First-principles data

| compound | space group | expt. | theory | remark | ΔEf [eV per atom] |
|---|---|---|---|---|---|
| ordered HfSi0.75Ge0.25 | Cmmm | - | DFT-LDA | - | -0.54 |
| GeSb2Te4 (GST-124) | I-4m2 | GeSb2Te4 (layered tetradymite-like, R-3m): formation enthalpy = -79.14 kJ/mol (298 K, silver-saturated, extrapolated from 455-505 K, EMF of galvanic cells) | DFT (PBEsol) | - | -0.01 |
| half-Heusler yttrium palladium bismuthide | F-43m | - | DFT (PBE) | - | -0.95 |
| Ta3Ga | Pm-3n | - | r2SCAN meta-GGA | - | -0.12 |
| ordered Li0.5Na0.5TaO3 | R3 | - | DFT (PBEsol) | - | -2.73 |
| Pb3S2Se | P-3m1 | - | SCAN | doubtful: it includes the strain energy of another functional's geometry | -0.59 |
| MgZnTe2 | P3m1 | - | DFT (PBE) | - | -0.65 |
| WMo3O12 | Pm | - | vdW-DF-cx | doubtful: it includes the strain energy of another functional's geometry | -2.09 |
| InAgO | C2/c | - | SevenNet-0 (machine-learned potential) | - | -0.44 |
| Ru2CoNi | P2/m | - | WC | - | 0.40 |
| Mg4SnS3Te2 | I4mm | - | SevenNet-l3i5 (machine-learned potential) | - | -0.92 |
| Fe5CoPtNi | P4/mmm | - | r2SCAN meta-GGA | doubtful: it includes the strain energy of another functional's geometry | -0.09 |
| MgSnGe2O7 | C2 | - | r2SCAN meta-GGA | - | -2.07 |
| CoNiCu2 | P4mm | - | MACE-MPA-0 (machine-learned potential) | - | 0.04 |
| La2YAl3O9 | Cmmm | - | MACE-MPA-0 (machine-learned potential) | - | -3.42 |
| ordered ZnS0.5Se0.5 | R3m | - | DFT-LDA | - | -0.78 |
| NiCu2Al | Cmmm | - | rev-vdW-DF2 | doubtful: it includes the strain energy of another functional's geometry | -0.17 |
| InGaAlSb3 | Cm | - | WC | doubtful: it includes the strain energy of another functional's geometry | -0.11 |
| AgAuTe | Cmcm | - | PET-OMat-S (machine-learned potential) | doubtful: it relaxed to a cell whose proportions differ from the given one's by over 8% | 0.00 |
| ordered In1.5Al0.5O3 | R3 | - | DFT (PBE) | doubtful: it includes the strain energy of another functional's geometry | -1.78 |
| TaZr2Si3C6 | P3m1 | - | r2SCAN meta-GGA | doubtful: it includes the strain energy of another functional's geometry | -0.16 |
| ScRh6C2Se2 | Pm | - | PET-MAD-S 1.6 (machine-learned potential) | - | -0.21 |
| PbGeSSe | R3m | - | MACE-MPA-0 (machine-learned potential) | - | -0.36 |
| YNb | Pm-3m | - | DFT (PBE) | - | 0.59 |
| PbSi4C3Ge2 | P3m1 | - | PET-OMAD-S (machine-learned potential) | doubtful: it includes the strain energy of another functional's geometry | 0.14 |
| NiPtGeSi | Pm | - | DFT (PBE) | - | -0.48 |
| HfSn2SiO8 | P2/m | - | optB88-vdW | doubtful: it includes the strain energy of another functional's geometry | -2.46 |
| Co2Fe | I4/mmm | - | r2SCAN meta-GGA | doubtful: it includes the strain energy of another functional's geometry | -0.02 |
| HfWCN | P3m1 | - | DFT (PBE) | - | -0.58 |
| anatase HfO2 | I41/amd | HfO2 (phase not stated): formation enthalpy = -1120 kJ/mol (298 K) | SevenNet-l3i5 (machine-learned potential) | - | -3.56 |
| ordered Ge0.5Si0.5O2 | Imm2 | - | DFT (PBE) | - | -2.03 |
| CrFe3Tl2Se4 | P-4m2 | - | rev-vdW-DF2 | - | -0.19 |